First-principles data

[r2SCAN with spin–orbit coupling] monoclinic Ba2GeSe4 (space group P21/m, No. 11), electrons in the conduction band: maximum PF/τ at room temperature = 5.6 ×10¹⁰ W/(m K² s), maximum PF/τ at 600 K = 13 ×10¹⁰ W/(m K² s), maximum PF/τ at 900 K = 18 ×10¹⁰ W/(m K² s)
[r2SCAN with spin–orbit coupling] rock-salt SrSe (space group Fm-3m), electrons: maximum PF/τ at room temperature = 10 ×10¹⁰ W/(m K² s), maximum PF/τ at 600 K = 29 ×10¹⁰ W/(m K² s), maximum PF/τ at 900 K = 51 ×10¹⁰ W/(m K² s)
[r2SCAN with spin–orbit coupling] Ti7Sn3O20 (space group Cmmm), electrons: maximum PF/τ at room temperature = 5.2 ×10¹⁰ W/(m K² s), maximum PF/τ at 600 K = 12 ×10¹⁰ W/(m K² s), maximum PF/τ at 900 K = 18 ×10¹⁰ W/(m K² s)
[HSE06 with spin–orbit coupling] monoclinic LaAl3O6 (space group C2/c, No. 15), holes: maximum PF/τ at room temperature = 8.6 ×10¹⁰ W/(m K² s), maximum PF/τ at 600 K = 13 ×10¹⁰ W/(m K² s), maximum PF/τ at 900 K = 15 ×10¹⁰ W/(m K² s)
[r2SCAN with spin–orbit coupling] orthorhombic BeSnAsP (space group I212121, No. 24), holes (remark: The undoped crystal's own electrons and holes change the coefficient by 10 μV/K or more up to 10¹⁸ per cm³ at 900 K, and the second set's often at heavier doping and lower temperature too. Those values hang on the gap, and on giving electrons and holes the same relaxation time. r2SCAN usually makes a gap too narrow. HSE06 gives these bands a gap of 1.33 eV): maximum S²σ/τ at room temperature for abs(S) ≥ 100 μV/K = 6.4 ×10¹⁰ W/(m K² s), maximum S²σ/τ at 600 K for abs(S) ≥ 100 μV/K = 29 ×10¹⁰ W/(m K² s)
[r2SCAN with spin–orbit coupling] CdZnSeS (space group P3m1), holes: maximum S²σ/τ at room temperature for abs(S) ≥ 100 μV/K = 6.0 ×10¹⁰ W/(m K² s)
[HSE06 with spin–orbit coupling] tetragonal ordered CuIn0.5Al0.5Te2 (space group I-42m, No. 121), holes: maximum S²σ/τ at 900 K for abs(S) ≥ 100 μV/K = 34 ×10¹⁰ W/(m K² s)
[HSE06 with spin–orbit coupling] rhombohedral BiScSe3 (space group R3m, No. 160), holes: maximum PF/τ at room temperature = 3.1 ×10¹⁰ W/(m K² s), maximum PF/τ at 600 K = 11 ×10¹⁰ W/(m K² s), maximum PF/τ at 900 K = 21 ×10¹⁰ W/(m K² s)
[r2SCAN with spin–orbit coupling] orthorhombic GeS (space group Pnma), electrons: maximum PF/τ at room temperature = 25 ×10¹⁰ W/(m K² s), maximum PF/τ at 600 K = 61 ×10¹⁰ W/(m K² s), maximum PF/τ at 900 K = 95 ×10¹⁰ W/(m K² s)
[r2SCAN with spin–orbit coupling] rhombohedral RbAsF6 (rubidium hexafluoroarsenate) (space group R-3, No. 148), holes (remark: The holes are so heavy that they may hop rather than move in bands, which the calculation assumes): maximum PF/τ at room temperature = 6.1 ×10¹⁰ W/(m K² s), maximum PF/τ at 600 K = 6.4 ×10¹⁰ W/(m K² s), maximum PF/τ at 900 K = 5.7 ×10¹⁰ W/(m K² s)
[HSE06 with spin–orbit coupling] monoclinic Sb2AsS2 (space group C2/m, No. 12), electrons in the conduction band: maximum PF/τ at room temperature = 10 ×10¹⁰ W/(m K² s), maximum PF/τ at 600 K = 33 ×10¹⁰ W/(m K² s), maximum PF/τ at 900 K = 59 ×10¹⁰ W/(m K² s)
[r2SCAN with spin–orbit coupling] BaBOF3 (space group P21/c), holes (remark: The holes are so heavy that they may hop rather than move in bands, which the calculation assumes): maximum PF/τ at room temperature = 6.5 ×10¹⁰ W/(m K² s), maximum PF/τ at 600 K = 9.9 ×10¹⁰ W/(m K² s), maximum PF/τ at 900 K = 11 ×10¹⁰ W/(m K² s)
[r2SCAN with spin–orbit coupling] monoclinic CsAg3Se2 (space group C2/m, No. 12), holes (remark: The undoped crystal's own electrons and holes change the coefficient by 10 μV/K or more up to 10¹⁸ per cm³ at 600 K and up to 10¹⁹ at 900 K, and the second set's often at heavier doping and lower temperature too. Those values, of which some even have their sign reversed, hang on the gap, and on giving electrons and holes the same relaxation time. r2SCAN usually makes a gap too narrow. HSE06 gives these bands a gap of 0.94 eV): maximum PF/τ at room temperature = 9.4 ×10¹⁰ W/(m K² s), maximum PF/τ at 600 K = 19 ×10¹⁰ W/(m K² s), maximum PF/τ at 900 K = 33 ×10¹⁰ W/(m K² s)
[r2SCAN with spin–orbit coupling] monoclinic Ag3P11 (space group Cm, No. 8), holes (remark: The undoped crystal's own electrons and holes change the coefficient by 10 μV/K or more up to 10¹⁸ per cm³ at 900 K, and the second set's often at heavier doping and lower temperature too. Those values hang on the gap, and on giving electrons and holes the same relaxation time. r2SCAN usually makes a gap too narrow. HSE06 gives these bands a gap of 1.44 eV): maximum PF/τ at room temperature = 2.7 ×10¹⁰ W/(m K² s), maximum PF/τ at 600 K = 7.3 ×10¹⁰ W/(m K² s), maximum PF/τ at 900 K = 14 ×10¹⁰ W/(m K² s)
[r2SCAN with spin–orbit coupling] orthorhombic SrCaZnSb2 (space group Cmc21, No. 36), electrons in the conduction band (remark: The undoped crystal's own electrons and holes change the coefficient by 10 μV/K or more up to 10¹⁹ per cm³ at 600 K and up to 10¹⁹ at 900 K, and the second set's often at heavier doping and lower temperature too. Those values hang on the gap, and on giving electrons and holes the same relaxation time. r2SCAN usually makes a gap too narrow. HSE06 gives these bands a gap of 0.42 eV): maximum PF/τ at room temperature = 3.8 ×10¹⁰ W/(m K² s), maximum PF/τ at 600 K = 10 ×10¹⁰ W/(m K² s), maximum PF/τ at 900 K = 18 ×10¹⁰ W/(m K² s)
[HSE06 with spin–orbit coupling] monoclinic AsPO5 (space group C2/c, No. 15), electrons in the conduction band: maximum PF/τ at room temperature = 3.6 ×10¹⁰ W/(m K² s), maximum PF/τ at 600 K = 9.7 ×10¹⁰ W/(m K² s), maximum PF/τ at 900 K = 18 ×10¹⁰ W/(m K² s)
[HSE06 with spin–orbit coupling] cubic RhSbS (space group P213, No. 198), holes: maximum S²σ/τ at room temperature for abs(S) ≥ 100 μV/K = 19 ×10¹⁰ W/(m K² s)
[HSE06 hybrid DFT] monoclinic Ba2NdBiO6 (space group C2/m, No. 12), electrons in the conduction band: maximum PF/τ at room temperature = 5.8 ×10¹⁰ W/(m K² s), maximum PF/τ at 600 K = 20 ×10¹⁰ W/(m K² s), maximum PF/τ at 900 K = 38 ×10¹⁰ W/(m K² s)
[r2SCAN with spin–orbit coupling] Sb4O5Cl2 (space group P21/c), electrons: maximum PF/τ at room temperature = 5.5 ×10¹⁰ W/(m K² s), maximum PF/τ at 600 K = 16 ×10¹⁰ W/(m K² s), maximum PF/τ at 900 K = 26 ×10¹⁰ W/(m K² s)
[HSE06 with spin–orbit coupling] triclinic Sr2MoO5 (space group P1, No. 1), electrons in the conduction band: maximum PF/τ at room temperature = 9.8 ×10¹⁰ W/(m K² s), maximum PF/τ at 600 K = 19 ×10¹⁰ W/(m K² s), maximum PF/τ at 900 K = 26 ×10¹⁰ W/(m K² s)
[r2SCAN with spin–orbit coupling] monoclinic Sr2SiSe2S2 (space group P21/m, No. 11), electrons in the conduction band: maximum S²σ/τ at 600 K for abs(S) ≥ 100 μV/K = 18 ×10¹⁰ W/(m K² s)
[r2SCAN with spin–orbit coupling] rhombohedral LaAlH6 (space group R-3m, No. 166), electrons in the conduction band: maximum S²σ/τ at room temperature for abs(S) ≥ 100 μV/K = 19 ×10¹⁰ W/(m K² s)
[HSE06 with spin–orbit coupling] monoclinic PdSb2S4 (space group P21/c, No. 14), holes: maximum PF/τ at room temperature = 4.1 ×10¹⁰ W/(m K² s), maximum PF/τ at 600 K = 11 ×10¹⁰ W/(m K² s), maximum PF/τ at 900 K = 19 ×10¹⁰ W/(m K² s)
[r2SCAN with spin–orbit coupling] monoclinic SrAl2O4 (strontium aluminate) (space group C2, No. 5), holes (remark: The holes are so heavy that they may hop rather than move in bands, which the calculation assumes): maximum PF/τ at room temperature = 9.5 ×10¹⁰ W/(m K² s), maximum PF/τ at 600 K = 10 ×10¹⁰ W/(m K² s), maximum PF/τ at 900 K = 10 ×10¹⁰ W/(m K² s)